First-principles data

Formula & Case & Functional & Remark & Result \\
\hline
interstitial oxygen near the interface between amorphous La2O3 and the underlying amorphous SiO2 & 3.3 Å into the amorphous La2O3 from interface 1, bonded to 3 La + 1 O at charge 0, bonded to 4 La at charge -2, Fermi level at the VBM of amorphous La2O3, against O2 molecules & HSE06 hybrid DFT & one site in one model; the defect moves or rebonds away from this site; not checked against measurements & formation energy, charge state -1 1.92 eV \\
interstitial H in the SiO2/Si(111) interface region & 9.0 Å into the Si from interface 2, bonded to 2 Si at charge +1, bonded to 1 Si at charge -1, Fermi level at the VBM of Si, against H2 molecules & r2SCAN meta-GGA & one site in one model; not checked against measurements & formation energy, charge state +1 1.05 eV; formation energy, charge state 0 1.65 eV; formation energy, charge state -1 2.22 eV \\